Simulation summary

ωB97M-V//r2SCAN+rVV10 run on NEt3 adsorbed on amorphous SiO2 with 4.1 OH per nm², coverage 0.69 per nm², reacted: C6H16N (with H from the surface, unbound) (remark: the same calculation in r2SCAN+rVV10 missed its lab check; one small patch, and a learned potential made the glass; the surface is metastable, as it has a lower form; other products may be lower) finished: reactive chemisorption energy, gas-phase reference (negative = exothermic) = -1.50 eV